First-principles data

Mo_i in 4H-silicon carbide (4H polytype, charge +2, spin 1, about Cs symmetry, nucleus: Si with 4 C at 1.88 to 1.89 Å, 3.66 Å from the atom with the most spin, mean of 2 alike) was studied in r2SCAN on HSE06 geometries (remark: the ground state is unsure), where its site spin magnetisation (Voronoi-cell integration) equals 0.008 electrons.
The Zr_Hf-O_i complex in baddeleyite-type hafnium oxide (charge -1, spin 1/2, about C1 symmetry, nucleus: Hf with 8 O at 2.05 to 2.32 Å, 2.18 Å from the atom with the most spin) was studied in DD-PBE0 on HSE06 geometries (remark: this charge is never the stable one), where its site spin magnetisation (Voronoi-cell integration) equals -0.012 electrons.